First-principles data

[Y(NH3)(H2O)7]3+ cation in aqueous media, square antiprismatic, singlet | ωB97M-V/SMD//B3LYP-D4 with no outer waters | Wiberg bond order from Y to ammonia: 0.34 | lowest Wiberg bond order from Y to water: 0.31 | highest Wiberg bond order from Y to water: 0.32